According to PBE, ordered PbZr$_{0.6}$Ti$_{0.4}$O$_3$ (R3m) (-1.2% biaxial strain in the (0001) plane) has a lattice constant a of 5.742 Å, a lattice constant c of 36.62 Å, a density of 7.839 g/cm³, a mean distance to the nearest neighbour of 2.073 Å, a shortest distance from O to its first shell of neighbours of 1.874 Å and a longest distance from O to its first shell of neighbours of 2.470 Å.